DFT results

compound & system & functional & remark & r(Cl–H) within the group, before the kick [Å] & H-O distance at its nearest contact with the surface (before the kick) [Å] & net charge of the group from Bader analysis before the impulse [e] & Bader charge on the kicked Cl atom before the kick [e] \\
\hline
reconstructed amorphous SiO$_{2}$ with OH, plus 0.7 HCl per nm² & recoil ejection of HCl from the surface, non-covalently held HCl, kicked as one body along the outward surface normal, Cl depth 0.22 Å from the topmost atom, 1.45 nm² cell, 0 K & r²SCAN & a learned potential made the glass & 1.32 & 1.73 & -0.02 & -0.47 \\